Computed values

1. InGa2SbBi2 in P3m1, +1.5% biaxial strain in the (0001) plane, other dimensions held: AM05 electronic density of states near the Fermi level (within about 0.2 eV) 0.080 states/eV per atom
2. NbS₂, atomically thin sheet: WC electronic density of states near the Fermi level (within about 0.2 eV) 0.828 states/eV per atom